First-principles data

Sc3InN4 [P-43m] by SevenNet-0 (machine-learned potential) → highest Γ-point phonon frequency of the simulation cell 629.3 1/cm, mixing energy relative to InN and ScN in the F-43m structure -11.12 meV/atom
MgLaAgP2 [Cm, no. 8] by PET-OMAD-S (machine-learned potential) → highest Γ-point phonon frequency of the simulation cell 308.1 1/cm